DFT results

Interstitial H paired with F substituting for Cu in Cu (Fm-3m, No. 225) (supercell of 108 sites, d_pair = 2.09 Å, no host neighbors in common, CN(H–Cu) = 3) was studied in r2SCAN meta-GGA, where its excess relaxation volume of the pair over the two separated defects combined equals 1.6 Å^3, its largest shift in position of any host atom equals 0.12 Å, its partial charge on fluorine from Bader analysis equals -0.75 e, its shortest F-Cu interatomic distance equals 2.11 Å, its distance of the fluorine atom from its nominal lattice position equals 0.70 Å and its partial charge on hydrogen from Bader analysis equals -0.19 e.

The N-O pair (interstitial N and interstitial O) in Al (Fm-3m) (108-site supercell, 2.75 Å apart, sharing 1 host neighbour, N beside 4 Al, O beside 4 Al) was studied in r2SCAN meta-GGA, where its excess relaxation volume of the pair over the two separated defects combined equals -0.5 Å^3, its largest shift in position of any host atom equals 0.22 Å, its partial charge on nitrogen from Bader analysis equals -2.46 e, its shortest N-Al interatomic distance equals 1.84 Å, its partial charge on oxygen from Bader analysis equals -1.85 e and its shortest O-Al interatomic distance equals 1.85 Å.